DFT results

* CaCdSb (P-62m): LDA E_f -0.59 eV/atom
* GeTiO3 (Pm-3m): MACE-MPA-0 (machine-learned potential) atomic volume 11.8 A^3/atom
* O6TeTiZn (Cm): LDA hole conductivity effective mass (directional harmonic mean) 1.463 m_0
* NaPSn (P63mc), (10-10) biaxial strain, ε∥ = +3%, ε⊥ = 0: PET-OMAD-S (machine-learned potential) strain energy per atom 9.519 meV per atom, average in-plane normal stress (+ tensile, − compressive) 1.893 GPa
* GaS, sheet: GGA-PBEsol (remark: doubtful) average nearest-neighbour interatomic distance 2.327 Å, ⟨dNN⟩ (S site, 3-fold coordination) 2.327 Å
* SeTeW (R3m): GW (G0W0@PBE) theoretical band-gap energy 0.98 eV
* Co11Ti5 (P4mm), biaxially strained by -0.8% in the (100) plane: GGA-PBEsol atomic volume 11.4 A^3/atom
* CCrTiZr (P-6m2): GGA-PBEsol E_f -0.15 eV/atom
* zircon-type O4PSc (I41/amd), -0.75% [110] uniaxial strain: GGA-PBEsol average transverse strain 0.266 %
* Ga3Nb (I4/mmm), at 15 GPa: GGA-PBEsol wavenumber of the lowest-lying optical phonon at the Brillouin zone centre (negative if imaginary) 108.4 cm-1
* N5Sc4Y (Immm), biaxially strained by +0.8% in the (001) plane: PET-OMAD-S+D3(BJ) (machine-learned potential) atomic volume 11.6 A^3/atom
* TiPdAgGa (F-43m): GGA-PBEsol mean density of states in a window of roughly ±0.2 eV centred on EF 0.572 states/eV per atom, mean magnitude of the group velocity on the Fermi surface 3.090 10⁵ m/s